Simulation summary

crystal	symmetry	theory	energy spacing of the two uppermost valence bands [eV]
C10H8Br2CdN2	C2/c, #15	r2SCAN+rVV10	0.02
ordered Mg0.5Zn0.5Se	P3m1, #156	r2SCAN+rVV10	0.00
Ba5Tm8Zn4O21	I4/m, #87	r²SCAN	0.03
ZrS	I41md	r²SCAN	1.51